Computed values

At the r2SCAN level, the (301) facet of Mg2ZnGa4 in #139 shows a surface energy of 0.81 J/m². According to r2SCAN, CuAlSi2As4 in #7 has a density of 4.40 g/cm³, an energy above competing phases of 11 meV/atom and a cohesive energy of 3.77 eV/atom. According to r2SCAN, Cs2VSe3 in #12 has a net magnetic moment of 0.00 μB per atom. At the HSE06, on the structure from r2SCAN+rVV10 level, HfSnS3 in #62 shows an electronic permittivity in HSE06 of 7.50. According to r2SCAN+rVV10, the (210) facet of HfZr2TiO8 in #4 has a surface energy of 1.52 J/m². At the r2SCAN+rVV10 level, the (31-1) facet of Zn2Sn2As3P in #5 (remark: may be polar) shows a surface energy of 0.93 J/m². At the Meep, on r2SCAN with the gap of HSE06 level, LiMgCdInTe4 in #82 shows a wire-grid extinction ratio at 248 nm of 47.2 dB and a wire-grid transmittance at 248 nm of 41 %. At the r2SCAN+rVV10 level, the (11-20) surface of ZnAlAsSe in R3m shows a surface energy of 0.77 J/m². According to HSE06, MgMo5O8 in #14 has a theoretical least direct gap of 0.69 eV. According to HSE06+D3, InGeSe in #166 has a formation energy of -0.39 eV per atom. At the r2SCAN+U level, FeF3 in P6322 shows a net magnetic moment of 0.00 μB per atom. At the r2SCAN+D4 level, WSiTe in #129 shows a density of 9.52 g/cm³, an energy above competing phases of 188 meV/atom and a states at Fermi level of 0.35 per eV per atom. According to HSE06, LaBiOSe2 in #129 has a theoretical band gap of 1.02 eV. At the r2SCAN+rVV10 level, Li3Zr2TiRh3Sn2Ge in #119 shows a bulk modulus of 143 GPa. At the r2SCAN level, Au4Be3 in #139 shows a resistivity at 300 K of 10.8 μΩ cm. According to r2SCAN, CaScB3O7 in #4 has a volume of 8.8 Å³ per atom.